First-principles data

crystal & space group & functional & result \\
\hline
AgPAsN & I212121 & r²SCAN & mass per unit volume 5.671 g/cm³; mean NN distance 2.031 Å; unit cell dimension a 4.959 Å; b-axis length 6.249 Å; cell parameter along the c axis 8.609 Å; mean distance d$_{avg}$ of the 6 nearest atoms from the Ag site 2.747 Å \\
NiW$_{3}$ & Fm$\bar{3}$m, no. 225 & GGA-PBEsol & mass per unit volume 17.39 g/cm³; mean NN distance 2.665 Å; unit cell dimension a 6.154 Å; mean distance d$_{avg}$ of the 8 nearest atoms from the Ni site 2.665 Å \\
Mn$_{4}$AuAl$_{5}$ & P4/mmm, no. 123 & GGA-PBEsol & mass per unit volume 6.870 g/cm³; mean NN distance 2.581 Å; unit cell dimension a 2.767 Å; cell parameter along the c axis 17.42 Å; mean distance d$_{avg}$ of the 12 nearest atoms from the Au site 2.815 Å \\
KScSSe & R3m, no. 160 & GGA-PBEsol & mass per unit volume 3.404 g/cm³; mean NN distance 2.761 Å; unit cell dimension a 3.864 Å; cell parameter along the c axis 22.08 Å; mean distance d$_{avg}$ of the 6 nearest atoms from the Sc site 2.655 Å \\
CuAg3Au3In5 & P3m1 & r²SCAN & mass per unit volume 9.907 g/cm³; mean NN distance 2.818 Å; mean distance d$_{avg}$ of the 15 nearest atoms from the Cu site 3.213 Å \\
CaYSe$_{2}$ & P4/mmm, no. 123 & GGA-PBEsol & mass per unit volume 5.003 g/cm³; mean NN distance 2.874 Å; unit cell dimension a 4.071 Å; cell parameter along the c axis 5.748 Å; minimum nearest-neighbour distance for Y 2.874 Å \\
Sc$_{2}$TaVO$_{8}$ & Amm2, no. 38 & r²SCAN & mass per unit volume 4.553 g/cm³; mean NN distance 1.822 Å; unit cell dimension a 6.534 Å; b-axis length 5.850 Å; cell parameter along the c axis 8.584 Å; mean distance d$_{avg}$ of the 4 nearest atoms from the Ta site 1.852 Å \\
LaFeSn$_{2}$ & Cmcm, no. 63 & r²SCAN & mass per unit volume 7.152 g/cm³; mean NN distance 2.769 Å; unit cell dimension a 4.718 Å; b-axis length 17.72 Å; cell parameter along the c axis 4.801 Å; mean distance d$_{avg}$ of the 5 nearest atoms from the Fe site 2.590 Å \\
InAl$_{2}$Ga$_{2}$Sb$_{3}$As$_{2}$ & Cm, no. 8 & r²SCAN & mass per unit volume 4.968 g/cm³; mean NN distance 2.559 Å; unit cell dimension a 22.29 Å; b-axis length 4.269 Å; cell parameter along the c axis 6.006 Å; angle β between the conventional lattice vectors a and c 105.6 deg \\
NaCd$_{2}$AlTe$_{4}$ & I$\bar{4}$2m, no. 121 & GGA-PBEsol & mass per unit volume 4.787 g/cm³; mean NN distance 2.718 Å; unit cell dimension a 6.724 Å; cell parameter along the c axis 12.05 Å; mean distance d$_{avg}$ of the 4 nearest atoms from the Na site 2.996 Å \\
Hf$_{4}$MoGa & P4/mcc, no. 124 & r²SCAN & mass per unit volume 12.21 g/cm³; mean NN distance 2.784 Å; unit cell dimension a 6.718 Å; cell parameter along the c axis 5.303 Å; mean distance d$_{avg}$ of the 10 nearest atoms from the Mo site 2.811 Å \\
Ba$_{2}$SrTa$_{2}$O$_{8}$ & R$\bar{3}$m, no. 166 & HSE & mass per unit volume 6.336 g/cm³; mean NN distance 2.007 Å; unit cell dimension a 6.086 Å; cell parameter along the c axis 20.89 Å; mean distance d$_{avg}$ of the 4 nearest atoms from the Ta site 1.848 Å \\
Pb$_{2}$STe & C2/m, no. 12 & HSE & mass per unit volume 7.861 g/cm³; mean NN distance 3.069 Å \\
YPd$_{2}$Ge$_{2}$ & P4/nmm, no. 129 & r²SCAN & mass per unit volume 8.098 g/cm³; mean NN distance 2.618 Å; unit cell dimension a 4.232 Å; cell parameter along the c axis 10.23 Å; avg. 1NN shell distance (Pd site) 2.499 Å \\
Pt2Co4Pd & R3m & GGA-PBEsol & mass per unit volume 13.72 g/cm³; mean NN distance 2.524 Å; unit cell dimension a 2.640 Å; cell parameter along the c axis 44.06 Å; mean distance d$_{avg}$ of the 12 nearest atoms from the Pt site 2.691 Å \\
Ta3NiO8 & Cm & r²SCAN & mass per unit volume 7.771 g/cm³; mean NN distance 1.921 Å; unit cell dimension a 12.27 Å; b-axis length 3.973 Å; cell parameter along the c axis 6.670 Å; angle β between the conventional lattice vectors a and c 106.5 deg \\